First-principles data

When Sn2SiGe7C10 (space group C2) (+2.25% shear strain between [100] and [001]) is calculated with DFT-PBE, the mean electron mass is 0.34 electron masses. We ran DFT (LDA) on Rb2LiBiCl6 (space group No. 123) (fixed Cs2LiBiCl6 cell) and found that its mean electron mass is 0.20 electron masses. We ran GLLB-SC on ZrBr4 (space group No. 13) (ε_biax = +3% in the (001) plane) (remark: doubtful) and found that its mean electron mass is 2.80 electron masses. We ran rSCAN on Sn3SiO8 (space group Immm) (+0.75% biaxial strain in the (001) plane) and found that its mean electron mass is 0.24 electron masses.